Computed values

r2SCAN meta-GGA predicts that LaAu5Ga2Sn [P4/mmm] has a per-atom electron population of the occupied La(5d) states of 2.1, an occupied La 5d band centre relative to E<sub>F</sub> of -2.76 eV, a per-atom electron population of the occupied La(4f) states of 0.2, an occupied La 4f band centre relative to E<sub>F</sub> of -2.21 eV, a per-atom electron population of the occupied Au(5d) states of 9.6 and an occupied Au 5d band centre relative to E<sub>F</sub> of -4.79 eV.